Calculated properties

CuGa$_3$As$_2$Te$_2$ (space group No. 115), +1% biaxial strain in (110), no Poisson relaxation | PET-OMat-S+D3(BJ) (machine-learned potential) (remark: without LO-TO splitting) | highest zone-center phonon frequency: 251 cm-1
CaSc3N (space group Pm-3m) | HSE (remark: without LO-TO splitting) | highest zone-center phonon frequency: 303 cm-1
K$_2$TlInCl$_8$ (space group No. 82), under 1 GPa | r²SCAN (remark: without LO-TO splitting) | highest zone-center phonon frequency: 320 cm-1
Y2Ni2GeSi (space group P-6m2) | PET-OMat-S (machine-learned potential) (remark: without LO-TO splitting) | highest zone-center phonon frequency: 309 cm-1
CrB4 (space group Immm) | HSE (remark: without LO-TO splitting) | highest zone-center phonon frequency: 1001 cm-1
Ti$_3$ReNi$_2$ (space group No. 123), -1.5% uniaxial strain parallel to [100] | MACE-MPA-0 (machine-learned potential) (remark: without LO-TO splitting) | highest zone-center phonon frequency: 274 cm-1
Au$_5$Tl (space group No. 65) | r²SCAN (remark: without LO-TO splitting) | highest zone-center phonon frequency: 120 cm-1
ordered Cd$_{0.4}$Hg$_{0.6}$S (space group No. 160) | Stillinger-Weber (force field) (remark: without LO-TO splitting) | highest zone-center phonon frequency: 369 cm-1
ordered Cd$_{0.25}$Zn$_{0.75}$Se$_{0.75}$Te$_{0.25}$ (space group No. 8), -3% uniaxial strain parallel to [001] | Stillinger-Weber (force field) (remark: without LO-TO splitting) | highest zone-center phonon frequency: 320 cm-1
Fr$_2$YInI$_6$ (space group No. 225) | HSE (remark: without LO-TO splitting) | highest zone-center phonon frequency: 155 cm-1
NbV$_3$C$_4$ (space group No. 221) | GFN1-xTB (tight binding) (remark: without LO-TO splitting) | highest zone-center phonon frequency: 764 cm-1
TiRh$_5$ (space group No. 65) | PET-MAD-S 1.6 (machine-learned potential) (remark: without LO-TO splitting) | highest zone-center phonon frequency: 245 cm-1
RbAlPH (space group No. 186), under biaxial strain of -3% in the (0001) plane | B3LYP+SOC (remark: without LO-TO splitting) | highest zone-center phonon frequency: 1683 cm-1
NbPt (space group No. 38), -0.5% uniaxial strain parallel to [001] | r²SCAN (remark: without LO-TO splitting) | highest zone-center phonon frequency: 215 cm-1
Li$_3$H$_3$I$_2$ClBr$_3$ (space group No. 8), under biaxial strain of +1% in the (001) plane | r²SCAN (remark: without LO-TO splitting) | highest zone-center phonon frequency: 2750 cm-1
Ba3FeBi2O9 (space group P-3m1), +2.25% shear strain between [11-20] and [1-100] | r²SCAN (remark: without LO-TO splitting) | highest zone-center phonon frequency: 564 cm-1
Sr2Sc (space group R-3m) | HSE (remark: without LO-TO splitting) | highest zone-center phonon frequency: 157 cm-1
CaY$_2$TiO$_6$ (space group No. 146), cell parameters taken from CaIn$_2$TiO$_6$ | r²SCAN (remark: without LO-TO splitting) | highest zone-center phonon frequency: 700 cm-1
D022 VPd$_3$, under biaxial strain of -2% in the (001) plane | MEAM (force field) (remark: without LO-TO splitting) | highest zone-center phonon frequency: 265 cm-1
AuIn3As2Te2 (space group P-4m2) | GGA-PBEsol (remark: without LO-TO splitting) | highest zone-center phonon frequency: 205 cm-1
Ni$_5$Ag (space group No. 123) | EAM (force field) (remark: without LO-TO splitting) | highest zone-center phonon frequency: 294 cm-1
Fe$_2$CoPtNi$_2$ (space group No. 99), under biaxial strain of -2.4% in the (110) plane | GGA-PBEsol (remark: without LO-TO splitting) | highest zone-center phonon frequency: 300 cm-1
SnGe4Pb (space group Imm2), at 3 GPa | r²SCAN (remark: without LO-TO splitting) | highest zone-center phonon frequency: 269 cm-1
Pb$_6$SiO$_8$ (space group No. 216) | GGA-PBEsol (remark: without LO-TO splitting) | highest zone-center phonon frequency: 819 cm-1